Calculated properties

reaction Al(CH3CH(CH2)CH3)2(acac)* → Al(CH3CH(CH2)CH3)(acac)* + CH3CH(CH2)CH3* on Al/Cu-terminated η2-CuAl(001) (axes b < c < a), acac: acetylacetonate by rev-vdW-DF2 (remark: this method puts whole depositions too far uphill) → reaction energy (each species adsorbed separately) -0.65 eV
gas-phase reaction SiHCl2I + HI → SiCl2I2 + H2 by ωB97M-V//ωB97X-D3(BJ) (remark: this method missed its lab check on activation energies) → activation enthalpy at 298 K (from separated reactants, singlet path) 183.7 kJ/mol
OsSi (Pm-3m), free-standing 1.52 nm diameter [100] nanowire, 42 atoms per repeat, as Os21Si21, 300 K, current along the wire by RPBE on rescaled r2SCAN geometries (remark: not checked against measurements) → ballistic conductance (Fermi level shifted by -0.2 eV) 16.3 G₀, ballistic conductance (Fermi level shifted by -0.1 eV) 14.9 G₀, ballistic conductance (Fermi level shifted by +0.1 eV) 12.9 G₀, ballistic conductance (Fermi level shifted by +0.2 eV) 13.6 G₀
SiHI2* → SiI2* + H* on N-precovered, Si-terminated Mo3Si(110) (14.8 N/nm²), 1.35 nm² of surface per periodic cell by r2SCAN+rVV10//rev-vdW-DF2 (remark: the same calculation in rev-vdW-DF2 missed its lab check on clean surfaces' barriers; the layer has a lower arrangement that the search missed; the surface itself rearranges; counts from the reactant's rearranged layer; the top may be too high, as its layer is in a higher form than the reactant's; may include a further rebuilding of the surface; the top lies below the separated reactants or products) → energy of the transition state less that on the clean surface, both relative to the gas 0.82 eV